Computed values

* AlH2Cp adsorbed on Al/Rh-terminated RhAl(110): rev-vdW-DF2 (remark: some starts fell apart, so it may be short-lived) closest Al(ads)–Rh(surf) contact 2.47 Å, shortest aluminum-aluminum bond from adsorbate to surface 2.61 Å, closest C(ads)–Rh(surf) contact 2.25 Å, closest C(ads)–Al(surf) contact 2.28 Å, closest H(ads)–Rh(surf) contact 1.66 Å, longest carbon-carbon bond length in the adsorbate 1.51 Å
* Al(acac) adsorbed on Rh(111), acac: acetylacetonate: rev-vdW-DF2 closest Al(ads)–Rh(surf) contact 2.42 Å, longest carbon-carbon bond length in the adsorbate 1.49 Å, length of the Al–O bond in the adsorbed state 1.83 Å, length of the C–O bond in the adsorbed state 1.30 Å